First-principles data

polar orthorhombic (Pca21) ZrO2 with Al on 3.12% of the cation sites and Ta on 3.12% of the cation sites, stress-free, one quasi-random Zr30AlTaO64 cell, uniform polarization reversal with oxygen crossing the cation planes, through Pbcm
functional: r2SCAN+rVV10
remark: not checked against measurements
energy barrier for polarization reversal: 127.6 meV per formula unit
energy difference between the reversed and initial states at fixed dopant positions: -2.0 meV per formula unit
ferroelectric polarization P_s along c, half of the total reversal 2P_s: 70.1 μC cm⁻²

polar orthorhombic HfO2 (S.G. 29, Pca21), 1.56% O site vacancies, uncompensated, (111) film at +2% biaxial strain, Hf32O63 cell, uniform polarization reversal through the tetragonal structure
functional: DFT (LDA)
remark: not checked against measurements
energy barrier for polarization reversal: 64.0 meV per formula unit
energy difference between the reversed and initial states at fixed dopant positions: 2.0 meV per formula unit
ferroelectric polarization P_s along c, half of the total reversal 2P_s: 52.9 μC cm⁻²

wurtzite GaN with B on 4.17% of the cation sites, (0001) film at 0% biaxial strain, one quasi-random Ga46B2N48 cell, lowest unconstrained path found for polarization reversal in 48 formula units
functional: HSE06 on r2SCAN+rVV10 geometries
remark: not checked against measurements
energy barrier for polarization reversal: 107.1 meV per formula unit

Hf0.5Zr0.5O2 (Pca2₁) doped with Ge at 6.25% of the cation sublattice, (001) film at -1% biaxial strain, one quasi-random Hf15Zr15Ge2O64 cell, uniform polarization reversal through the tetragonal structure
functional: r2SCAN+rVV10
remark: not checked against measurements
energy barrier for polarization reversal: 39.1 meV per formula unit
energy difference between the reversed and initial states at fixed dopant positions: 10.2 meV per formula unit
ferroelectric polarization P_s along c, half of the total reversal 2P_s: 48.8 μC cm⁻²